First-principles data

At the HSE06 level, Si-site Ir in β-Si<sub>3</sub>N<sub>4</sub> (total magnetization (μB): 1 for q = -2, 0 for q = -3, metastable minimum for q = -2) (remark: the spin is unsure; such values missed their lab check) shows a relaxation energy (charge -2, from the geometry of charge -3) of 1.46 eV and a relaxation energy (charge -3, from the geometry of charge -2) of 1.05 eV.

According to HSE06, O-site N in monoclinic HfO<sub>2</sub> (P2<sub>1</sub>/c) (O site type: 3 × Hf at mean 2.08 Å, spin polarization 0 μB at q = +1 and 1 μB at q = 0) (remark: one charge is never the lowest (negative U); a lower electronic state was found; from an extrapolated curve; such values missed their lab check) has a relaxation energy (charge 0, from the geometry of charge +1) of 4.26 eV.

According to DD-r2SCAN, interstitial Mo in wurtzite GaN (P63mc) (net spin 2 μB at charge +2 and 1 μB at charge +1) (remark: such values missed their lab check) has a relaxation energy (charge +2, from the geometry of charge +1) of 0.70 eV, a Huang Rhys factor (charge +2, from the geometry of charge +1) of 38, an effective phonon energy (charge +2, along the +2/+1 configuration coordinate) of 16 meV, a relaxation energy (charge +1, from the geometry of charge +2) of 0.70 eV, a Huang Rhys factor (charge +1, from the geometry of charge +2) of 36 and an effective phonon energy (charge +1, along the +2/+1 configuration coordinate) of 16 meV.

At the HISS level, O-site Te in β-Ga<sub>2</sub>O<sub>3</sub> (C2/m) (O site surrounded by 4 Ga atoms averaging 2.01 Å away, m<sub>tot</sub>(q = +6) = 0 μB, m<sub>tot</sub>(q = +5) = 1 μB, q = +5 not in its ground-state configuration) (remark: it has rearranged away from the named sites; the same atoms are lower as another defect; one charge is never the lowest (negative U); an unsure charge correction; from an extrapolated curve; such values missed their lab check) shows a relaxation energy (charge +5, from the geometry of charge +6) of 1.95 eV.

According to r2SCAN, a Zn vacancy defect in InGaZnO<sub>4</sub> (P2/m) (cation-ordered cell, M = 0 μB at charge 0, M = 1 μB at charge -1, metastable structure in charge state 0) (remark: one charge is never the lowest (negative U); may be a broken-symmetry spin state; such values missed their lab check) has a relaxation energy (charge 0, from the geometry of charge -1) of 0.30 eV, a Huang Rhys factor (charge 0, from the geometry of charge -1) of 5.5, an effective phonon energy (charge 0, along the 0/-1 configuration coordinate) of 21 meV, a relaxation energy (charge -1, from the geometry of charge 0) of 0.33 eV, a Huang Rhys factor (charge -1, from the geometry of charge 0) of 6.2 and an effective phonon energy (charge -1, along the 0/-1 configuration coordinate) of 27 meV.

At the DD-r2SCAN level, Si-site Re in alpha-quartz SiO<sub>2</sub> (total magnetization (μB): 1 for q = 0, 2 for q = -1, metastable minimum for q = -1) (remark: a lower electronic state was found; such values missed their lab check) shows a relaxation energy (charge 0, from the geometry of charge -1) of 1.43 eV, a Huang Rhys factor (charge 0, from the geometry of charge -1) of 40, an effective phonon energy (charge 0, along the 0/-1 configuration coordinate) of 30 meV, a relaxation energy (charge -1, from the geometry of charge 0) of 1.59 eV, a Huang Rhys factor (charge -1, from the geometry of charge 0) of 40 and an effective phonon energy (charge -1, along the 0/-1 configuration coordinate) of 33 meV.

According to DD-r2SCAN, interstitial Ir in α-Al<sub>2</sub>O<sub>3</sub> (R-3c) (μ<sub>tot</sub>(q = -1) = 0 μB, μ<sub>tot</sub>(q = -2) = 1 μB) (remark: the same atoms are lower as another defect; such values missed their lab check) has a relaxation energy (charge -1, from the geometry of charge -2) of 2.89 eV.

At the DD-r2SCAN level, a vacancy of Si in 4H-SiC (P63mc) (on the quasi-cubic site of Si, net spin 3 μB at charge -1 and 2 μB at charge -2, in a metastable form at charge -1) (remark: such values missed their lab check) shows a relaxation energy (charge -1, from the geometry of charge -2) of 0.36 eV, a Huang Rhys factor (charge -1, from the geometry of charge -2) of 5.1, an effective phonon energy (charge -1, along the -1/-2 configuration coordinate) of 62 meV, a relaxation energy (charge -2, from the geometry of charge -1) of 0.35 eV, a Huang Rhys factor (charge -2, from the geometry of charge -1) of 4.6 and an effective phonon energy (charge -2, along the -1/-2 configuration coordinate) of 67 meV.

According to HSE06, substitutional Au paired with substitutional Te in diamond cubic Si (μ<sub>tot</sub>(q = 0) = 1 μB, μ<sub>tot</sub>(q = -1) = 0 μB) (remark: such values missed their lab check) has a relaxation energy (charge 0, from the geometry of charge -1) of 0.15 eV, a Huang Rhys factor (charge 0, from the geometry of charge -1) of 9.9, an effective phonon energy (charge 0, along the 0/-1 configuration coordinate) of 15 meV, a relaxation energy (charge -1, from the geometry of charge 0) of 0.14 eV, a Huang Rhys factor (charge -1, from the geometry of charge 0) of 9.5 and an effective phonon energy (charge -1, along the 0/-1 configuration coordinate) of 15 meV.